Computed values

substitutional fluorine impurity (F_O) in amorphous In-Ga-Zn-O of composition In:Ga:Zn = 5:1:6, host O site with Zn/In/In/Zn neighbours originally at 1.97/2.05/2.12/2.33 Å / HSE06 (relaxed in HSE06) (remark: a learned potential made the glass; not checked against measurements; one site in one model; includes a lasting rearrangement of the glass) / Fermi level, counted upwards from the conduction band minimum, at which the ion takes two electrons and parts into a neutral O vacancy and a distant ion (charge +1) 0.37 eV
bare α-quartz SiO2(0001), closed by siloxane bridges, reaction MeOH → OMe* + H* (dissociative adsorption), 1.44 nm² cell / rev-vdW-DF2//r²SCAN+rVV10 (remark: not checked against measurements) / reaction energy referenced to the separated reactants, for the most favourable site found -0.77 eV
gaseous Mo(iPrCp)H2, name: dihydrido(isopropylcyclopentadienyl)molybdenum / binary-encounter-Bethe (BEB) theory on G0W0 levels//ωB97X-D3(BJ) (remark: not checked against measurements) / 50 eV total electron ionisation (EI) cross-section 26.4 Å² / 70 eV total electron ionisation (EI) cross-section 27.5 Å² / 100 eV total electron ionisation (EI) cross-section 26.5 Å² / 200 eV total electron ionisation (EI) cross-section 20.7 Å² / 500 eV total electron ionisation (EI) cross-section 12.0 Å² / 1000 eV total electron ionisation (EI) cross-section 7.25 Å²
gaseous TaO(OMe)2, name: dimethoxooxotantalum / G0W0@ωB97X-D3(BJ)//ωB97X-D3(BJ) (remark: not checked against measurements) / ionisation energy of occupied level 1, counted from the highest, degenerate levels grouped 7.8 eV / ionisation energy of occupied level 2, counted from the highest, degenerate levels grouped 11.1 eV / ionisation energy of occupied level 3, counted from the highest, degenerate levels grouped 11.2 eV / ionisation energy of occupied level 4, counted from the highest, degenerate levels grouped 11.8 eV / ionisation energy of occupied level 5, counted from the highest, degenerate levels grouped 12.5 eV / ionisation energy of occupied level 6, counted from the highest, degenerate levels grouped 15.9 eV